Calculated properties

crystal & case & method & IAO net charge q(Cu) [e] & intrinsic atomic orbital charge on the maltolate ligand [e] & average IAO charge per water ligand [e] & partial charge on the most positive H atom from intrinsic atomic orbital analysis [e] & N$_α$ − N$_β$ on Cu \\
\hline
[Cu(C$_6$H$_5$O$_3$)(H$_2$O)$_4$]⁺ dissolved in water & octahedral, doublet, ligand bound by 1 carbonyl O and 1 phenolic O; ligand, in any protonation state: maltolate & ωB97M-V/SMD//B3LYP-D4 with no outer waters & 1.43 & -0.68 & 0.06 & 0.439 & 0.77 \\